DFT results

Ag2ZnSn (I-4m2)
functional: PBEsol
bulk modulus B: 90 GPa

Ba3Ca (Pm-3m)
functional: PBEsol
density of electronic states g(E) within roughly 0.2 eV on either side of the Fermi level: 1.947 states/eV per atom
average electron speed at the Fermi level: 2.057 10⁵ m/s
directionally averaged bare plasma frequency: 2.665 eV
directionally averaged resistivity–mean free path product: 15.80 10⁻¹⁶ Ω m²